DFT results

1. gas-phase dissociative ionization e⁻ + Si(OH)(OtBu)2 → Si(OtBu)2⁺ + OH + 2 e⁻: PBE0-D3(BJ)//ωB97X-D3(BJ) (remark: not checked against measurements) 0 K thermochemical threshold energy 11.19 eV
2. ion-pair production in the gas phase (e + BH$_{3}$(CO) → BH$_{2}$(CO)⁺ + H⁻ + e): r²SCAN-D4//ωB97X-D3(BJ) (remark: not checked against measurements) 0 K thermochemical threshold energy 11.46 eV
3. gas-phase dissociative ionization e⁻ + SiH3(OSiMe3) → SiH2(OSiMe3) + H⁺ + 2 e⁻: B2GP-PLYP-D3(BJ)//ωB97X-D3(BJ) (remark: not checked against measurements) 0 K thermochemical threshold energy 17.43 eV
4. gas-phase EI fragmentation PtI$_{3}$ + e⁻ → [PtI$_{2}$]⁺ + I + 2e⁻: r²SCAN-D4//ωB97X-D3(BJ) (remark: not checked against measurements; includes a large, rough spin-orbit shift) 0 K thermochemical threshold energy 10.74 eV
5. the gas-phase dissociative ionization e⁻ + SiH3(NEtMe) → SiH3⁺ + NEtMe + 2 e⁻: B2GP-PLYP-D3(BJ)//ωB97X-D3(BJ) (remark: not checked against measurements) 0 K thermochemical threshold energy 11.78 eV
6. ion-pair production in the gas phase (e + GaH$_{2}$ → GaH⁺ + H⁻ + e): PBE0-D3(BJ)//ωB97X-D3(BJ) (remark: not checked against measurements) 0 K thermochemical threshold energy 9.45 eV
7. gas-phase dissociative electron attachment e⁻ + MeNH2 → NHMe⁻ + H, parent molecule: methylamine: CCSD(T)//ωB97X-D3(BJ) (remark: not checked against measurements) 0 K thermochemical threshold energy 3.77 eV
8. reaction SiClBr$_{2}$(g) + e⁻ → SiClBr⁻(g) + Br(g): r²SCAN-D4//ωB97X-D3(BJ) (remark: not checked against measurements) 0 K thermochemical threshold energy 1.01 eV
9. InF$_{2}$ + Cl⁻ channel of DEA to gaseous InF$_{2}$Cl: ωB97M-V//ωB97X-D3(BJ) (remark: not checked against measurements) 0 K thermochemical threshold energy 0.03 eV
10. gas-phase dissociative ionization e⁻ + Si(GeH3)(OMe)3 → Si(OMe)3⁺ + GeH3 + 2 e⁻: r²SCAN-D4//ωB97X-D3(BJ) (remark: not checked against measurements) 0 K thermochemical threshold energy 9.30 eV
11. gas-phase dissociative electron attachment e⁻ + BH(OtBu) → BH + OtBu⁻: PBE0-D3(BJ)//ωB97X-D3(BJ) (remark: not checked against measurements) 0 K thermochemical threshold energy 3.70 eV
12. gas-phase dissociative attachment (e + Ga(OH)$_{2}$ → OH⁻ + Ga(OH)): CCSD(T)//ωB97X-D3(BJ) (remark: not checked against measurements) 0 K thermochemical threshold energy 0.37 eV